Computed values

Crystal  Space group  Case  Method  Remark  Result
WMo₅  C2/m  -  r2SCAN  -  density of states within about 0.2 eV of the Fermi level 0.531 states/eV per atom
YPt2Sn  Fm-3m  -  r2SCAN+SOC  -  density of states within about 0.2 eV of the Fermi level 0.479 states/eV per atom; mean Fermi velocity 7.087 10⁵ m/s
Ta₃CuAl₂  P2/m  -  HLE17  -  density of states within about 0.2 eV of the Fermi level 0.522 states/eV per atom
Mn₂B  I4/mcm  keeping the Co₂B lattice  r2SCAN  -  density of states within about 0.2 eV of the Fermi level 0.960 states/eV per atom
LuScZnIn  I4/mmm  biaxially strained by +3% in the (110) plane  optB88-vdW  -  density of states within about 0.2 eV of the Fermi level 0.797 states/eV per atom
ordered Hf₀.₅Ti₀.₅Sn  P4/mmm  -  r2SCAN-L  -  density of states within about 0.2 eV of the Fermi level 0.539 states/eV per atom; mean Fermi velocity 4.422 10⁵ m/s
ScNb₂Mn₃  P4/mmm  2 GPa  SCAN  doubtful: the cells may be in different spin or electronic states, so their differences needn't come from the stated change  density of states within about 0.2 eV of the Fermi level 0.668 states/eV per atom; spin polarisation near the Fermi level -65.02 %; largest spin moment on one atom 2.620 μB
CuRh₂Pt  I4/mmm  -  OFR2  doubtful: the average over energy may be far from the value at the Fermi level itself, and can even change the other way  density of states within about 0.2 eV of the Fermi level 1.051 states/eV per atom
MgMnSi  P4/nmm  -  LDA  not the ground state  density of states within about 0.2 eV of the Fermi level 0.539 states/eV per atom; spin polarisation near the Fermi level 3.87 %; largest spin moment on one atom 1.750 μB
ScHfGa₆  P4/mmm  -  vdW-DF2  doubtful  density of states within about 0.2 eV of the Fermi level 0.385 states/eV per atom
Mo₃SSe₃Te₂  P3m1  -  LDA  -  density of states within about 0.2 eV of the Fermi level 0.299 states/eV per atom
LaNiPdAs2  I-4m2  -  r2SCAN  -  density of states within about 0.2 eV of the Fermi level 0.366 states/eV per atom
AgCuSi  F4̄3m  -  PBEsol  -  density of states within about 0.2 eV of the Fermi level 0.374 states/eV per atom; mean Fermi velocity 10.89 10⁵ m/s; shear modulus (Hill average) 30.26 GPa; Young's modulus (Hill average) 83.56 GPa; elastic constant C11 150.4 GPa; elastic constant C12 99.90 GPa
OsB  P-6m2  -  PBEsol  -  density of states within about 0.2 eV of the Fermi level 0.269 states/eV per atom; mean Fermi velocity 7.358 10⁵ m/s; Drude plasma energy (mean over directions) 6.545 eV; Drude plasma energy (in the basal plane) 7.116 eV; Drude plasma energy (along c) 5.219 eV; resistivity times mean free path, ρλ (mean over directions) 9.584 10⁻¹⁶ Ω m²
Ti₆PtAs₂  P6̄2m  -  PBEsol  -  density of states within about 0.2 eV of the Fermi level 0.754 states/eV per atom; shear modulus (Hill average) 78.45 GPa; Young's modulus (Hill average) 201.2 GPa; elastic constant C11 262.0 GPa; elastic constant C12 114.1 GPa; elastic constant C13 108.8 GPa
Mo₂Al  I4/mmm  -  WC  -  density of states within about 0.2 eV of the Fermi level 0.817 states/eV per atom; mean Fermi velocity 3.332 10⁵ m/s
NbP  Pnma  -  PBEsol  -  density of states within about 0.2 eV of the Fermi level 0.387 states/eV per atom
TiF  R3̄m  biaxially strained by -1% in the (0001) plane  vdW-DF2  -  density of states within about 0.2 eV of the Fermi level 0.342 states/eV per atom; mean Fermi velocity 1.684 10⁵ m/s
B11 TiAg  P4/nmm  -  LDA  -  density of states within about 0.2 eV of the Fermi level 0.513 states/eV per atom; mean Fermi velocity 3.705 10⁵ m/s
Nb₂BAs  P6₃/mmc  -  WC  -  density of states within about 0.2 eV of the Fermi level 0.301 states/eV per atom
L12 AuPd3  Pm-3m  -  AM05+SOC  -  density of states within about 0.2 eV of the Fermi level 1.382 states/eV per atom; mean Fermi velocity 2.779 10⁵ m/s
Ca₂PtSn  P4/mmm  -  PBEsol  doubtful  density of states within about 0.2 eV of the Fermi level 0.336 states/eV per atom; mean Fermi velocity 8.311 10⁵ m/s
TlTeS  Cmcm  4.5 GPa  HSE06  doubtful: it relaxed to a cell whose proportions differ from the given one's by over 8%  density of states within about 0.2 eV of the Fermi level 0.124 states/eV per atom
Ca₂BiSb₂  Immm  biaxially strained by -1.2% in the (100) plane  PBEsol+D3(BJ)  -  density of states within about 0.2 eV of the Fermi level 0.385 states/eV per atom; energy relative to the unstrained cell 1.606 meV/atom; mean in-plane stress, positive in tension -0.814 GPa
V₂In  I4/mmm  +3% strain applied along the [001] axis  r2SCAN+rVV10  -  density of states within about 0.2 eV of the Fermi level 0.627 states/eV per atom; mean Fermi velocity 3.887 10⁵ m/s; Drude plasma energy (mean over directions) 4.203 eV; Drude plasma energy (in the basal plane) 4.950 eV; Drude plasma energy (along c) 2.001 eV; resistivity times mean free path, ρλ (mean over directions) 12.42 10⁻¹⁶ Ω m²
CoCu3  R-3m  on the lattice of CoPt3  LDA  -  density of states within about 0.2 eV of the Fermi level 0.913 states/eV per atom; mean Fermi velocity 3.530 10⁵ m/s; spin polarisation near the Fermi level -61.54 %; largest spin moment on one atom 1.746 μB
D023 Pd₃In  -  -  r2SCAN+SOC  doubtful: the average over energy may be far from the value at the Fermi level itself, and can even change the other way  density of states within about 0.2 eV of the Fermi level 0.300 states/eV per atom
cubic BaFeO3  Pm-3m  at 1.5 GPa  r2SCAN  -  density of states within about 0.2 eV of the Fermi level 0.123 states/eV per atom; spin polarisation near the Fermi level 73.76 %; largest spin moment on one atom 3.392 μB
ZrGa₇  Fm3̄m  -  PBEsol  doubtful  density of states within about 0.2 eV of the Fermi level 0.499 states/eV per atom
CuIn2  Fm-3m  -  HSE06  -  density of states within about 0.2 eV of the Fermi level 0.295 states/eV per atom; mean Fermi velocity 15.08 10⁵ m/s
TaNiSi  F4̄3m  20 GPa  r2SCAN  -  density of states within about 0.2 eV of the Fermi level 0.650 states/eV per atom; mean Fermi velocity 4.238 10⁵ m/s; Drude plasma energy (mean over directions) 5.078 eV; resistivity times mean free path, ρλ (mean over directions) 8.784 10⁻¹⁶ Ω m²
BaMgAl  I4/mmm  -  AM05  -  density of states within about 0.2 eV of the Fermi level 0.689 states/eV per atom